AgHF2 (space group P6_3/mmc, no. 194)
functional: WC
CBM effective mass: 0.58 m_e

ordered SnMgS0.5Se1.5 (space group P3m1, no. 156)
functional: PBEsol
CBM effective mass: 0.43 m_e

Cd2La3YO8 (space group Amm2, no. 38)
functional: r2SCAN
CBM effective mass: 0.65 m_e

ordered Mg0.5Zn0.5S (space group P3m1, no. 156)
functional: r2SCAN
CBM effective mass: 0.22 m_e

RbMgCrCl6 (space group P312, no. 149), on the lattice of RbMgCrBr6
functional: r2SCAN
remark: doubtful
CBM effective mass: 6.64 m_e

ordered PbSnSe0.25Te1.75 (space group R3m, no. 160)
functional: PBEsol
remark: doubtful: the gap is so narrow that the bands may be inverted
CBM effective mass: 0.11 m_e

MgZn5O6 (space group C222, no. 21), -1.6% biaxial strain in the (010) plane
functional: PBEsol
CBM effective mass: 0.18 m_e

Al5B2P2As5 (space group R3m, no. 160), +2% biaxial strain in the (0001) plane
functional: SCAN
CBM effective mass: 0.27 m_e

C5H4N2O3S2 (space group P-1, no. 2)
functional: r2SCAN+D3(BJ)
remark: doubtful: the cell isn't fully relaxed
CBM effective mass: 2.31 m_e

Zn2AlNO2 (space group Cmc21)
functional: HSE06
CBM effective mass: 0.29 m_e

CsSb (space group P2_1/c, no. 14)
functional: PBEsol
CBM effective mass: 0.40 m_e

C16H11BrO (space group P1, no. 1)
functional: HSE06+D3
remark: doubtful
CBM effective mass: 6.59 m_e

C16H4Br4N4 (space group P-1, no. 2), +3.6% biaxial strain in the (100) plane
functional: vdW-DF2
CBM effective mass: 3.34 m_e

NaLiMgZrSe4 (space group P2/m), -1.5% uniaxial strain along [100]
functional: r2SCAN
CBM effective mass: 0.49 m_e

LaAuO2 (space group Pnnm)
functional: PBEsol
CBM effective mass: 0.39 m_e

cubic Ba2BiTaO6
functional: MVS
CBM effective mass: 0.87 m_e

NbOBr3 (space group Aem2, no. 39)
functional: MS1
CBM effective mass: 2.65 m_e

Pb7SnS8 (space group Fm-3m, no. 225)
functional: r2SCAN
remark: doubtful: the gap is so narrow that the bands may be inverted
CBM effective mass: 0.14 m_e

monoclinic AlNbO4 (space group C2/m)
functional: r2SCAN
remark: doubtful
CBM effective mass: 1.36 m_e

MgAg2TiSe4 (space group I-4, no. 82)
functional: r2SCAN
remark: doubtful
CBM effective mass: 1.09 m_e

SnZn2SeS2 (space group C2/m, no. 12)
functional: r2SCAN
CBM effective mass: 0.81 m_e

SiO2 (space group P2_1, no. 4), +1.5% shear strain between [100] and [010]
functional: r2SCAN
CBM effective mass: 0.55 m_e
observed: SiO2 (amorphous): electron mass 0.5 m_e (film, tunnelling effective mass, thermally grown thin oxide, Fowler-Nordheim tunnelling)

CaIn2PbCl6 (space group R3, no. 146)
functional: MS2
CBM effective mass: 1.37 m_e

AuS2Cl (space group C222_1, no. 20)
functional: rev-vdW-DF2
CBM effective mass: 0.45 m_e

C2I4O2Pt2 (space group C2/c, no. 15), -1.5% biaxial strain in the (001) plane
functional: rVV10
remark: doubtful: the result may have an error that comes from the set-up or the analysis
CBM effective mass: 1.98 m_e

ordered Sc0.6Ga0.4N (space group I-4m2, no. 119)
functional: SCAN+rVV10
CBM effective mass: 0.83 m_e

ordered Sn0.2Si0.8C (space group P3m1, no. 156)
functional: HLE17
CBM effective mass: 0.40 m_e

Ba2Ag2Te2Se (space group C2/m, no. 12)
functional: PBEsol
CBM effective mass: 0.46 m_e

ordered AlAs0.75Sb0.25 (space group R3m, no. 160), +2% uniaxial strain along [0001]
functional: HSEsol
CBM effective mass: 0.31 m_e

Ca3Sc3Sn2TaO14 (space group P321, no. 150)
functional: HSE06
CBM effective mass: 0.54 m_e

C2N2Se (space group Pbca, no. 61), on the lattice of C2N2S
functional: N12
remark: doubtful: the result may have an error that comes from the set-up or the analysis
CBM effective mass: 1.52 m_e

ordered Ga0.875Al0.125Te0.375Se0.625 (space group P3m1, no. 156), +1.5% biaxial strain in the (0001) plane, other dimensions held
functional: r2SCAN+D3(BJ)
CBM effective mass: 0.14 m_e